Calculated properties

According to HSE06, the CoH₆Rb₃(110) surface (space group #225) (8.9 Å film) has an ionization potential of 4.31 eV. According to HSE06, the CuFSeSr(100) surface (space group #129) (6.0 Å film) has an ionization potential of 3.87 eV.